{"formula": "PdCu₅Zn₆", "sg": "Cmmm", "case": "Cᵢ× defect, 36-atom cell", "xc": "HLE17", "density of states within about 0.4 eV of the Fermi energy [states/eV per atom]": 0.260}
{"formula": "NiAs-type SnCu", "sg": "P63/mmc", "case": "Re substituting for Sn, 1 in 16", "xc": "DFT (PBEsol)", "density of states within about 0.4 eV of the Fermi energy [states/eV per atom]": 0.416}
{"formula": "CrAu3", "sg": "I4/mmm", "xc": "r2SCAN meta-GGA", "density of states within about 0.4 eV of the Fermi energy [states/eV per atom]": 0.272, "highest spin magnetic moment among all atomic sites [μ_B]": 3.924}
{"formula": "Ti₄Cr₂C₃N₃", "sg": "P3m1", "case": "P_{C} defect (site 3 of 3), 1 in 12", "xc": "DFT (PBEsol)", "density of states within about 0.4 eV of the Fermi energy [states/eV per atom]": 0.361, "near-EF spin polarization [%]": -3.57, "net spin magnetisation per cell [μ_B]": 9.507, "highest spin magnetic moment among all atomic sites [μ_B]": 2.002}